O_i in a-Ga-Zn-O (Ga:Zn = 2:1), where at net charge 0 the defect is a peroxide dumbbell, its two O ends bound to Ga at 2.06/2.22 Å and 1.95/2.08 Å respectively
functional: HSE06 (relaxed in HSE06)
remark: a learned potential made the glass; not checked against measurements, and a related check on crystals missed; one site in one model
effective correlation energy U_eff: -0.22 eV

amorphous HfO2 with 6.7 OH per nm², reaction O-H* + Hf(NEtMe)4 → O-Hf(NEtMe)3* + HNEtMe (Hf(NEtMe)4 = tetrakis(ethylmethylamido)hafnium) at a full inhibitor layer of bis(dimethylamino)dimethylsilane (bound by SiMe2(NMe2)2 + H* → SiC4H12N* + C2H7N; 1.7 per nm²), less one molecule per cell,, 1.19 nm² cell, gas at 10 Pa
functional: transition-state theory on ωB97M-V//r2SCAN+rVV10
remark: not checked against measurements; one patch of a glass that a learned potential made; other bonds change too; with estimated vibrations
log10 of the rate constant of the reverse reaction in s⁻¹ at 250 °C: 12.6
decadic logarithm of the reaction probability per incident molecule at 250 °C: 0.0